First-principles data

Formula; Symmetry; System; Method; Remark; Result; expt.
mackinawite (FeS); -; 2D form, thickness of 5 layers; rVV10; doubtful; energy of cleavage 0.5 J/m^2; -
S2 W1; -; neutral vacant W site (VW) in a sheet, 36-atom host supercell, W-rich regime; DFT (PBEsol); doubtful: it includes the strain energy of another functional's geometry; E_f 7.0 eV; -
MgInAl10; C2/m; -; DFT (PBEsol); -; average volume per atom 17 Å^3/atom; -
P1 V1 Zr1(100) slab; Pnma; 9.8 Å slab; PET-MAD-S 1.6 (machine-learned potential); -; surface energy γ 2.5 J/m^2; -
Cd4 Mg1 S1 Se4(100) slab; Imm2; 8.5 Å slab; DFT (PBEsol); -; "average nearest-neighbour interatomic distance 2.541 Å; separation of the film's two opposite outermost atomic planes 7.088 Å; closest atom–atom distance 2.410 Å"; -
Mg5 O6 Zn1; C2/m; Al on the Mg site (AlMg) (site 3 of 3), 1 in every 10 substituted; DFT (PBEsol); -; "length of lattice vector a 15.56 Å; lattice parameter b 3.000 Å; unit cell dimension c 5.227 Å; mean dopant-site bond length (CN = 6) 1.999 Å; atomic volume change ΔΩ/Ω_0 1.757 %"; -
GeSi2; P3m1; As substituting for Si (next to 4 Si), 1 in 16; r2SCAN meta-GGA; doubtful: the moment doesn't fit the electron count, so bands are partly filled on this k-mesh; "net magnetic moment of the simulation cell (spin only) 0.775 Bohr magnetons; maximum site-projected spin moment 0.040 Bohr magnetons"; -
Ga1 In1 O14 Sc2 Si4; C2; -; WC; doubtful: it includes the strain energy of another functional's geometry; enthalpy of mixing ΔH_mix from the C2 end members ScInSi2O7 and ScGaSi2O7 6.854 meV atom⁻¹; -
InGaTe2; Pm; Cd substituting for In (site 1 of 3), 16.7% Cd; DFT (PBEsol); -; mean density of states in a window of roughly ±0.4 eV centred on E_F 0.394 states/eV per atom; -
Hf1 O1 S1(001) slab; P213; 5.7 Å slab; DFT (PBEsol); -; surface energy γ 1.4 J/m^2; -
Al1 V1(11-20) slab; P-6m2; 6.8 Å slab; DFT (PBEsol); -; "average nearest-neighbour interatomic distance 2.530 Å; separation of the film's two opposite outermost atomic planes 5.564 Å; closest atom–atom distance 2.383 Å"; -
marcasite RuP2(110) slab; -; 7.7 Å slab; DFT-LDA; -; calculated band gap 0.0 eV; bulk RuP2 (Pnnm): optical gap 1.0 eV (298 K, approximate, sintered sample, diffuse reflectance)